{"formula": "sapphire (Al2O3)", "case": "substitutional gold on the aluminum site, charge +1, spin 1/2, about C1 symmetry, nucleus: Au with 6 O at 1.97 to 2.16 Å, part of the defect and with the most spin", "xc": "HSE06 hybrid DFT", "remark": "transition-metal guests' couplings missed their lab check; the orbital term is left out, and may be large", "isotropic ¹⁹⁷Au hyperfine coupling a [MHz]": -106, "axial ¹⁹⁷Au hyperfine coupling b (A∥ = a + 2b) [MHz]": 19.3}
{"formula": "Si", "case": "substitutional gold neighboring a manganese interstitial, charge -1, spin 5/2, about C3v symmetry, nucleus: Au with 4 Si at 2.33 to 2.43 Å and 1 Mn at 2.52 Å, part of the defect, 2.52 Å from the atom with the most spin", "xc": "PBEsol on HSE06 geometries", "remark": "transition-metal guests' couplings missed their lab check; not a gapped ground state in this method; sensitive to the k-mesh", "isotropic ¹⁹⁷Au hyperfine coupling a [MHz]": 5.13, "axial ¹⁹⁷Au hyperfine coupling b (A∥ = a + 2b) [MHz]": -0.60}
{"formula": "AlN", "case": "substitutional gold on the aluminum site, charge +1, spin 3/2, about C3v symmetry, nucleus: Au with 4 N at 2.11 to 2.12 Å, part of the defect and with the most spin", "xc": "DD-PBE0 on HSE06 geometries", "remark": "transition-metal guests' couplings missed their lab check; the orbital term is left out, and may be large", "isotropic ¹⁹⁷Au hyperfine coupling a [MHz]": -132, "axial ¹⁹⁷Au hyperfine coupling b (A∥ = a + 2b) [MHz]": -0.41}